Calculated properties

When [Cu(C3H4N2)2(OH)(H2O)2]⁺ dissolved in water (square pyramidal, doublet, ligand bound by 2 ring N, protonated at ring N ×2; ligand, in any protonation state: pyrazole) is calculated with ωB97M-V/SMD//B3LYP-D4 with no outer waters, the intrinsic atomic orbital charge on Cu is 1.37 e, the mean intrinsic atomic orbital charge per pyrazole ligand is 0.12 e, the mean intrinsic atomic orbital charge per water ligand is 0.07 e, the intrinsic atomic orbital charge on the hydroxide ligand is -0.75 e, the intrinsic atomic orbital charge on the most positive H is 0.434 e and the spin population on Cu is 0.71.